Simulation summary

* CaMg2AsP [P3m1], 3 + 3 superlattice: PBEsol+D3(BJ) calculated bandgap 1.24 eV
* MoNb3C2N2 [P4/mmm, #123]: DFT (PBEsol) (remark: without LO-TO splitting) highest-frequency Γ mode without LO–TO splitting 604 1/cm
* RuAu [P4/nmm], on the lattice of NiAu: DFT (PBEsol) nearest-neighbor distance averaged over all atoms 2.586 Å, mean Ru-site bond distance (CN = 13) 2.714 Å
* barium gold nitride (Ba2AuN) [R-3m, #166]: DFT (PBEsol) E_form -0.55 eV/atom
* SrHgSi [P63/mmc], +2.4% uniaxial strain along [0001]: DFT (r2SCAN) minimum optical phonon frequency ω_min at the Γ point (imaginary modes negative) 49.35 1/cm
* antifluorite magnesium silicide, (111) biaxial strain, ε = -2%: DFT (r2SCAN) elastic strain energy 7.892 meV per atom, average in-plane stress (σ_xx + σ_yy)/2 (tensile > 0) -3.105 GPa
* KNa5O2S [Cm, #8]: DFT (r2SCAN) relative permittivity ε_r (electronic contribution, averaged over directions) 3.138, n_∞ (orientational average) 1.771
* zirconium lead oxide (Zr3PbO8) [P-43m, #215]: evGW0@r2SCAN calculated direct band gap 3.787 eV
* La-Mn-Ga compound LaMn2Ga2 [I4/mmm, #139]: DFT (PBEsol) (remark: not the ground state) E_form -0.19 eV/atom
* SbPS [P1, #1]: HSE06+D3(BJ) calculated bandgap 1.62 eV
* Rb2MgGeO4 [I-4]: DFT-LDA E_form -2.30 eV/atom
* MgBe3H4F4 [C2, #5]: DFT (r2SCAN) (remark: doubtful: the cell and its end members may not have kept one structure) formation energy referenced to the I212121 phases of BeHF and MgHF 0.624 meV per atom